Calculated properties

HfIr3Co2RhAs4 [Amm2] / WC (remark: doubtful: it includes the strain energy of another functional's geometry) / alloy formation enthalpy from the Amm2 parent compounds HfIr3Rh3As4 and HfIr3Co3As4 17.20 meV per atom